- BaAu2P4 (Fddd), (100) surface, 8.2 Å film: rev-vdW-DF2 (remark: doubtful: it includes the strain energy of another functional's geometry) E_surf 1.08 J/m^2